Simulation summary

DFT (PBEsol) run on Sr2HfTiO6 (space group P4/mmm), P4/mmm order with 67% unlike pairs finished: energy relative to the Fm-3m ordering = 10.22 meV/atom
DFT (PBE) run on ordered Ba0.5Sr0.5ZrO3 (space group P4/mmm), P4/mmm order with 67% unlike pairs (remark: doubtful: it includes the strain energy of another functional's geometry) finished: energy relative to the Fm-3m ordering = -1.523 meV/atom
DFT (PBEsol) run on Cs2NaSbCl6 (space group P4/mmm), P4/mmm order with 33% unlike pairs finished: energy relative to the Fm-3m ordering = 54.20 meV/atom
DFT-LDA run on Cs2AgYF6 (space group P4/mmm), P4/mmm order with 33% unlike pairs finished: energy relative to the Fm-3m ordering = 43.19 meV/atom
DFT-LDA run on Cs2ScAgCl6 (space group P4/mmm), P4/mmm order with 33% unlike pairs (remark: doubtful: it includes the strain energy of another functional's geometry) finished: energy relative to the Fm-3m ordering = 57.49 meV/atom
DFT (PBEsol) run on ordered SrZr0.5Ti0.5O3 (space group P4/mmm), P4/mmm order with 33% unlike pairs finished: energy relative to the Fm-3m ordering = 22.83 meV/atom
PBEsol+D3 run on Cs2NaBiI6 (space group P4/mmm), P4/mmm order with 67% unlike pairs (remark: doubtful: it includes the strain energy of another functional's geometry) finished: energy relative to the Fm-3m ordering = 25.56 meV/atom
DFT (PBE) run on MnNi2Sb (space group P42/mmc) (remark: not the ground state; doubtful: it includes the strain energy of another functional's geometry) finished: energy relative to the Fm-3m ordering = 136.8 meV/atom
LAK run on Cs2AgSbCl6 (space group P4/mmm), P4/mmm order with 33% unlike pairs (remark: doubtful: it includes the strain energy of another functional's geometry) finished: energy relative to the Fm-3m ordering = 58.23 meV/atom
PET-OMat-S (machine-learned potential) run on Sr2CrVO6 (space group P4/mmm), P4/mmm order with 33% unlike pairs finished: energy relative to the Fm-3m ordering = 40.56 meV/atom
DFT (PBEsol) run on ordered Ba0.5Ca0.5TiO3 (space group P4/mmm), P4/mmm order with 33% unlike pairs finished: energy relative to the Fm-3m ordering = -15.20 meV/atom
PET-OMAD-S (machine-learned potential) run on Ba2ZrPbO6 (space group P4/mmm), P4/mmm order with 33% unlike pairs finished: energy relative to the Fm-3m ordering = 16.34 meV/atom
AM05 run on Ba2ScSbO6 (space group P4/mmm), P4/mmm order with 67% unlike pairs (remark: doubtful: it includes the strain energy of another functional's geometry) finished: energy relative to the Fm-3m ordering = 36.79 meV/atom
DFT-LDA run on Ni2AuSn (space group P4/mmm) (remark: doubtful: it includes the strain energy of another functional's geometry) finished: energy relative to the Fm-3m ordering = 31.76 meV/atom
HSEsol run on ordered Ca3Sn0.5Ge0.5O (space group P4/mmm), P4/mmm order with 33% unlike pairs (remark: doubtful: it includes the strain energy of another functional's geometry) finished: energy relative to the Fm-3m ordering = -3.700 meV/atom
DFT (PBEsol) run on Cs2NaYCl6 (space group P4/mmm), P4/mmm order with 67% unlike pairs finished: energy relative to the Fm-3m ordering = 37.70 meV/atom
SevenNet-0 (machine-learned potential) run on Pd2LiBi (space group P4/mmm), P4/mmm order with 67% unlike pairs finished: energy relative to the Fm-3m ordering = -5.867 meV/atom
PET-OMAD-S (machine-learned potential) run on SrPbTi2O6 (space group P4/mmm), P4/mmm order with 67% unlike pairs finished: energy relative to the Fm-3m ordering = 0.460 meV/atom
PBE+D3(BJ) run on Cs2TlBiBr6 (space group P4/mmm), P4/mmm order with 67% unlike pairs finished: energy relative to the Fm-3m ordering = 40.53 meV/atom
PBE0 run on Sr6SnPbO2 (space group P4/mmm), P4/mmm order with 67% unlike pairs (remark: doubtful: it includes the strain energy of another functional's geometry) finished: energy relative to the Fm-3m ordering = 0.072 meV/atom
WC run on Ti6AgAu (space group P4/mmm), P4/mmm order with 33% unlike pairs (remark: doubtful: it includes the strain energy of another functional's geometry) finished: energy relative to the Fm-3m ordering = 1.383 meV/atom
HSE06 hybrid DFT run on Rb2ScAgBr6 (space group P4/mmm), P4/mmm order with 33% unlike pairs (remark: doubtful: it includes the strain energy of another functional's geometry) finished: energy relative to the Fm-3m ordering = 54.62 meV/atom
PET-OMat-S (machine-learned potential) run on MgPb2TeO6 (space group P4/mmm), P4/mmm order with 33% unlike pairs finished: energy relative to the Fm-3m ordering = 129.5 meV/atom
DFT (PBEsol) run on Cs2LiInBr6 (space group P4/mmm), P4/mmm order with 67% unlike pairs finished: energy relative to the Fm-3m ordering = 22.07 meV/atom
DFT (PBEsol) run on Cs2YAgCl6 (space group P4/mmm), P4/mmm order with 67% unlike pairs finished: energy relative to the Fm-3m ordering = 27.48 meV/atom
optB88-vdW run on Pb2HfNbO6 (space group P4/mmm), P4/mmm order with 33% unlike pairs (remark: doubtful: it includes the strain energy of another functional's geometry) finished: energy relative to the Fm-3m ordering = -12.73 meV/atom
r2SCAN meta-GGA run on ScPb2SbO6 (space group P4/mmm), P4/mmm order with 67% unlike pairs finished: energy relative to the Fm-3m ordering = 41.33 meV/atom
DFT-LDA run on LiPdGa2 (space group Pm-3m) (remark: doubtful: it includes the strain energy of another functional's geometry) finished: energy relative to the Fm-3m ordering = 77.11 meV/atom